formula; space group; system; functional; direction-averaged hole mass mh (harmonic mean) [m0]; ΔE vs. the undeformed cell [meV per atom]; average of the two in-plane principal stresses (tension taken as positive) [GPa]
BaSrTi2Sn4O12; I4mm, no. 107; +2% (001) biaxial strain, out-of-plane dimension fixed; DFT (PBEsol); 0.986; 10.43; 6.494